Computed values

Formula  System  Theory  Remark  Hf 4f7/2 core-level shift with respect to the substrate line [eV]  Hf 4f7/2 initial-state shift vs. the substrate line [eV]  Hf 4f7/2 final-state shift vs. the substrate line [eV]
OH-terminated m-HfO₂(001) (7.6 bridging OH nm⁻²)  surface Hf atom (bonded to 7 O, and to N of the adsorbate; 1.3 Å below the adsorbate-free surface's top heavy atom) beside intact adsorbed N2H4, coverage 0.95 per nm²  r2SCAN ΔSCF on r2SCAN+rVV10 geometries  its lab check passed, but had no case like this; less sure for a transition metal in a compound  0.23  0.10  0.13